Simulation summary

Formula  Space group  Theory  Result
Hf₃NiAl₃Si₂  P6̄2m  DFT (r2SCAN)  average QTAIM charge of Hf 1.38 e; average QTAIM charge of Ni -3.24 e; average QTAIM charge of Al 1.38 e; average QTAIM charge of Si -2.52 e
double perovskite Ba₂CaIrO₆  -  DFT (r2SCAN)  average QTAIM charge of Ba 1.60 e; average QTAIM charge of Ca 1.56 e; average QTAIM charge of Ir 2.29 e; average QTAIM charge of O -1.18 e
KNaThCl₆  P3̄1c  r2SCAN+rVV10  average QTAIM charge of K 0.88 e; average QTAIM charge of Na 0.88 e; average QTAIM charge of Th 2.63 e; average QTAIM charge of Cl -0.73 e
Y2AlGe  Amm2  DFT (r2SCAN)  average QTAIM charge of Y 1.50 e; average QTAIM charge of Al -0.63 e; average QTAIM charge of Ge -2.37 e
V₃Rh  Immm  DFT (r2SCAN)  average QTAIM charge of V 0.51 e; average QTAIM charge of Rh -1.53 e
PrCuS₂  P2₁/c  DFT (r2SCAN)  average QTAIM charge of Pr 1.94 e; average QTAIM charge of Cu 0.45 e; average QTAIM charge of S -1.20 e
BaGa₂Po₄  I422  r2SCAN+rVV10  average QTAIM charge of Ba 1.39 e; average QTAIM charge of Ga 0.52 e; average QTAIM charge of Po -0.61 e
Rb₂ZnCrS₄  Fddd  r2SCAN+rVV10  average QTAIM charge of Rb 0.84 e; average QTAIM charge of Zn 0.87 e; average QTAIM charge of Cr 1.36 e; average QTAIM charge of S -0.98 e
CaMg₆VO₈  P4/mmm  r2SCAN+U  average QTAIM charge of Ca 1.46 e; average QTAIM charge of Mg 1.75 e; average QTAIM charge of V 1.46 e; average QTAIM charge of O -1.68 e
EuUBr₆  C2/c  r2SCAN+rVV10  average QTAIM charge of Eu 1.68 e; average QTAIM charge of U 2.18 e; average QTAIM charge of Br -0.64 e
Mn₂AuS₄  Fd3̄m  DFT (r2SCAN)  average QTAIM charge of Mn 1.34 e; average QTAIM charge of Au 0.28 e; average QTAIM charge of S -0.74 e
La2Ir2Cu  Immm  DFT (r2SCAN)  average QTAIM charge of La 1.41 e; average QTAIM charge of Ir -1.34 e; average QTAIM charge of Cu -0.14 e
LiBaNpF₈  P1  r2SCAN+U  average QTAIM charge of Li 0.92 e; average QTAIM charge of Ba 1.78 e; average QTAIM charge of Np 3.10 e; average QTAIM charge of F -0.72 e
Ti3Zn2In2  Cmmm  DFT (r2SCAN)  average QTAIM charge of Ti 1.00 e; average QTAIM charge of Zn -0.65 e; average QTAIM charge of In -0.86 e
Ba₃CeZrS₆  R3̄c  r2SCAN+rVV10  average QTAIM charge of Ba 1.48 e; average QTAIM charge of Ce 1.73 e; average QTAIM charge of Zr 1.98 e; average QTAIM charge of S -1.36 e
RhPd₂Pt₆  C2/m  DFT (r2SCAN)  average QTAIM charge of Rh 0.25 e; average QTAIM charge of Pd 0.09 e; average QTAIM charge of Pt -0.07 e
C₁₃H₉BrOS  P2₁  r2SCAN+rVV10  average QTAIM charge of C 0.01 e; average QTAIM charge of H 0.09 e; average QTAIM charge of O -1.20 e; average QTAIM charge of S 0.28 e; average QTAIM charge of Br -0.09 e
Fe2Rh5Al  Pbam  DFT (r2SCAN)  average QTAIM charge of Fe 0.75 e; average QTAIM charge of Rh -0.71 e; average QTAIM charge of Al 2.07 e
Na₄LiBiO₅  C2/m  DFT (r2SCAN)  average QTAIM charge of Na 0.85 e; average QTAIM charge of Li 0.90 e; average QTAIM charge of Bi 2.47 e; average QTAIM charge of O -1.36 e
Sr2Mg3F10  C2/m  DFT (r2SCAN)  average QTAIM charge of Sr 1.75 e; average QTAIM charge of Mg 1.79 e; average QTAIM charge of F -0.89 e
Sc₄Ni₂CuZn  R3̄m  DFT (r2SCAN)  average QTAIM charge of Sc 1.48 e; average QTAIM charge of Ni -1.65 e; average QTAIM charge of Cu -1.41 e; average QTAIM charge of Zn -1.21 e
RbBaFe2Cl8  C2/m  r2SCAN+U+rVV10  average QTAIM charge of Rb 0.89 e; average QTAIM charge of Ba 1.66 e; average QTAIM charge of Fe 1.49 e; average QTAIM charge of Cl -0.69 e
SrYCuSe₃  Pnma  DFT (r2SCAN)  average QTAIM charge of Sr 1.54 e; average QTAIM charge of Y 1.95 e; average QTAIM charge of Cu 0.28 e; average QTAIM charge of Se -1.26 e
PrMg₃  Fm3̄m  DFT (r2SCAN)  average QTAIM charge of Pr 0.52 e; average QTAIM charge of Mg -0.17 e